* ZrTi4Co (P4/mmm), Ta_{Zr} defect, site fraction 1/4: r²SCAN (remark: doubtful) substitutional energy 0.3 eV
* Rh2Pd (I4/mmm), Ni_{Rh} defect, site fraction 1/18: LDA (remark: doubtful: it includes the strain energy of another functional's geometry) substitutional energy 0.3 eV